Computed values

With transition-state theory on RPBE with r2SCAN+rVV10's prefactor, we obtain for a W monomer on Cu(110) (remark: the same calculation in r2SCAN+rVV10 missed its lab check on barriers; the adatom is metastable, as it's lower once it enters or rearranges the surface; functionals disagree on its spin; the prefactor is assumed, and may be tenfold off; only a scale, as the barrier is under 3 kT) a rate per path of exchange with a surface atom (25 °C) of 2.6e+11 s⁻¹, a rate per path of exchange with a surface atom (100 °C) of 4.3e+11 s⁻¹, a rate per path of exchange with a surface atom (250 °C) of 7.7e+11 s⁻¹ and a rate per path of exchange with a surface atom (400 °C) of 1.1e+12 s⁻¹.